Calculated properties

LAK on r2SCAN geometries gives an O atom (bonded to 1 In and 2 Zn at 1.85 to 2.04 Å) in reduced-density amorphous InGaZnO₄ (ρ = 5.24 g cm⁻³) (quenched sample no. 4, free of defects) (remark: such values missed their lab check; a learned potential made the glass) a ¹⁷O NMR quadrupolar coupling parameter C_Q of 4.00 MHz.